GaSeS in Pmna, No. 53 by TASK -> hole mass (harmonic mean over directions) 0.657 m_e
C3H6N8O6 in P-1, No. 2 by r2SCAN+rVV10 (remark: doubtful) -> hole mass (harmonic mean over directions) 5.180 m_e
LiCaFeO3 in C2, No. 5 by DFT (PBEsol) (remark: doubtful: it relaxed to a cell whose proportions differ from the given one's by over 8%) -> hole mass (harmonic mean over directions) 3.109 m_e, largest spin moment on one atom 3.779 μB
InAl2P3 in C2/m, No. 12, under 0.5 GPa pressure by DFT (r2SCAN) (remark: doubtful) -> hole mass (harmonic mean over directions) 0.363 m_e
K3RbZnP2 in R3m, No. 160 by DFT (r2SCAN) -> hole mass (harmonic mean over directions) 2.276 m_e
K3AsS4 in I-43m, on the lattice of Rb3AsS4 by v2-sregTM -> hole mass (harmonic mean over directions) 1.824 m_e
ordered Mg0.5Zn0.5Se0.75Te0.25 in C2, No. 5 by vdW-DF-C09 -> hole mass (harmonic mean over directions) 0.351 m_e
Co4P4Se3S in R3, on the lattice of Rh4P4Se3S by DFT (PBEsol) -> hole mass (harmonic mean over directions) 0.497 m_e
ordered LaTa0.5Nb0.5O4 in Pnc2, No. 30, under 12 GPa pressure by DFT (r2SCAN) (remark: doubtful) -> hole mass (harmonic mean over directions) 2.450 m_e
C17H15AsO4 in P1, No. 1 by r2SCAN+D3(BJ)-ATM -> hole mass (harmonic mean over directions) 2.873 m_e
C18H8B2N4O4 in P-1, No. 2 by HSEsol (remark: doubtful) -> hole mass (harmonic mean over directions) 1.111 m_e
C16H11ClO in P1, No. 1, +1.5% [010] uniaxial strain by r2SCAN+D3(BJ) -> hole mass (harmonic mean over directions) 2.818 m_e, energy relative to the unstrained cell 0.045 meV/atom, uniaxial stress, positive in tension 0.148 GPa
digallium trisulfide in I41md, No. 109, +2% [001] uniaxial strain, lateral dimensions fixed by mTASK -> hole mass (harmonic mean over directions) 0.777 m_e
TlBr2I in P63/mmc by DFT (PBEsol) -> hole mass (harmonic mean over directions) 1.704 m_e, elastic constant C11 10.19 GPa, elastic constant C12 9.26 GPa, elastic constant C13 13.47 GPa, elastic constant C33 26.52 GPa
CsInMo2O8 in P-3m1, No. 164 by DFT (PBEsol) (remark: doubtful) -> hole mass (harmonic mean over directions) 3.353 m_e
wurtz-stannite AgCd2GaS4, biaxially strained by -4.5% in the (001) plane, cell otherwise fixed by TASK -> hole mass (harmonic mean over directions) 0.652 m_e